First-principles data

YB2C2 (space group P4/mbm) was studied in DFT-PBEsol, where its intrinsic resistivity at 300 K equals 15 μΩ cm. C1 Hf1 Zr1 (space group Imma, No. 74) was studied in DFT (r2SCAN), where its intrinsic resistivity at 300 K equals 26 μΩ cm. Within DFT (r2SCAN), In3 Sc4 Zn1 (space group Im-3m, No. 229) is found to have an intrinsic resistivity at 300 K of 23 μΩ cm. Within DFT (r2SCAN), Ag1 Ba1 Ga6 (space group P4/mmm, No. 123) is found to have an intrinsic resistivity at 300 K of 26 μΩ cm. Within DFT (r2SCAN), C3 Ga2 Hf5 (space group R-3m, No. 166) is found to have an intrinsic resistivity at 300 K of 21 μΩ cm. Hg3 Ho2 Pb3 (space group Pmmm, No. 47) was studied in DFT (r2SCAN), where its intrinsic resistivity at 300 K equals 30 μΩ cm. Sc5 Se6 (space group C2/m, No. 12) was studied in DFT (r2SCAN), where its intrinsic resistivity at 300 K equals 36 μΩ cm. Si1 Ta1 Zr1 (space group I4/mmm, No. 139) was studied in DFT (r2SCAN), where its intrinsic resistivity at 300 K equals 18 μΩ cm. Within DFT-PBEsol, C4 Ga1 Nb6 (space group Cmcm, No. 63) is found to have an intrinsic resistivity at 300 K of 49 μΩ cm. Ca2Cu3AlGe4 (space group C222) was studied in DFT (r2SCAN), where its intrinsic resistivity at 300 K equals 13 μΩ cm. Within DFT (r2SCAN), C4 Hf1 Ta3 (space group Pm-3m, No. 221) is found to have an intrinsic resistivity at 300 K of 20 μΩ cm. Within DFT (r2SCAN), Cu1 Sb1 (space group P63/mmc, No. 194) is found to have an intrinsic resistivity at 300 K of 13 μΩ cm.